DFT results

Q: What does HSE06-D3(BJ)//r2SCAN+rVV10 give for the reaction Si2H6(g) + H* → Si2H5* + H2(g) (exchange with a surface group; the molecule's Si atom gives one of its own H atoms to the leaving group, and takes the surface's) at a surface Si atom that is rebonded to a step on H-passivated Si(001)-(2×1) with rebonded SB step edges (in-plane supercell area 4.73 nm²) (remark: not checked against measurements)?
A: The energy barrier measured from the adsorbed state is 2.20 eV, the transition state energy with respect to the isolated reactants is 1.64 eV, the reverse barrier from the adsorbed products is 2.20 eV and the effective energy barrier including the desorption step (largest climb from any state to any later state) is 2.20 eV.

Q: What does rev-vdW-DF2//r2SCAN+rVV10 give for the reaction O-H* + RuCpEt(CO)2 → O-Ru(C5H5)(CO)2* + C2H6 (first ligand exchange) on α-cristobalite SiO2(101) terminated by 4.9 non-geminal single silanol groups per nm² (in-plane supercell area 1.63 nm²) (remark: r2SCAN+rVV10 missed its lab check on barriers)?
A: The energy barrier measured from the adsorbed state is 1.22 eV, the transition state energy with respect to the isolated reactants is 0.61 eV, the reverse barrier from the adsorbed products is 1.40 eV and the effective energy barrier including the desorption step (largest climb from any state to any later state) is 1.22 eV.